First-principles data

## CeAu2Al (space group No. 225)
WC results
near-EF spin polarization: 33.15 %
maximum local spin moment: 0.361 μB